Simulation summary

wurtzite AlN, vacancy–Y defect pair ($\mathrm{V_{Al}}$–$\mathrm{Y_{Al}}$), charge -2, spin 1/2, about Cs symmetry, nucleus: N with 4 Al at 1.87 to 2.23 Å, 2.82 Å from the atom with the most spin; r2SCAN on HSE06 geometries; quadrupole coupling eQVzz/h of ¹⁴N 0.48 MHz; net spin on the atom (in its Voronoi cell) 0.064 electrons